r2SCAN run on tetragonal LaSnBi2 (P4/mmm), Bi_Sn^0 center, supercell size: 32 atoms finished: average outward relaxation of the first-neighbor shell around the defect = 0.029 angstrom, largest displacement of a host atom = 0.037 angstrom
r2SCAN+D3(BJ) run on monoclinic NbSnTeS2Se (Cm) finished: volumetric mass density = 5.159 g/cm^3, average nearest-neighbor distance = 2.547 angstrom, lattice constant a = 12.59 angstrom, b-axis lattice constant = 7.342 angstrom, length of lattice vector c = 9.072 angstrom, interaxial angle β in the conventional cell = 132.2 °
r2SCAN+rVV10 run on monoclinic SnS (P2_1/m), V_S^0 center, supercell size: 32 atoms finished: average outward relaxation of the first-neighbor shell around the defect = -0.259 angstrom, largest displacement of a host atom = 0.344 angstrom
r2SCAN run on tetragonal Sr2MgAu4Si3 (P-4m2), Ga_Si center (4-fold site), substituted fraction x = 1/12 finished: lattice constant a = 4.415 angstrom, length of lattice vector c = 10.61 angstrom, mean distance between the dopant and its 4 nearest neighbours = 2.728 angstrom, per-atom volume change ΔV/V_0 = 0.515 %
r2SCAN+SOC run on Cs2PdAuO4 (Amm2), neutral Cs interstitial, 32-atom cell, from the pure elements (remark: doubtful: it includes the strain energy of another functional's geometry) finished: formation energy E_f = -2.10 eV
HSE06 run on rhombohedral Ag2ZrCl6(10-11) (R-3), film 10.9 angstroms in thickness finished: calculated E_g^dir = 3.824 eV
HSE06+D3(BJ) run on trigonal HfZrPtTe6 (P3m1), V_Te^0 center (site 3 of 6), supercell size: 36 atoms (remark: doubtful: the average over energy may be far from the value at the Fermi level itself, and can even change the other way) finished: mean density of states in a window of roughly ±0.4 eV centred on E_F = 0.203 states/eV per atom
r2SCAN run on Mg2Rh2Al (P4/mbm), (100) surface, 6.3 Å film finished: workfunction = 3.79 eV
r2SCAN run on AgAl (P21/m), (001) surface, 13.3 Å film finished: workfunction = 4.47 eV
rigid-ion Morse (force field) run on hexagonal BaO(10-10) (P6_3/mmc), film 15.6 angstroms in thickness finished: specific surface energy = 0.46 J m⁻²
PBEsol run on ZrNi5Al4 (P4/mmm), (110) surface, 4.1 Å film finished: workfunction = 4.45 eV
PBEsol run on FrAu3Se2 (P-3m1), S substituting for Se, 1 in 12 finished: substitution energy E_sub = -0.18 eV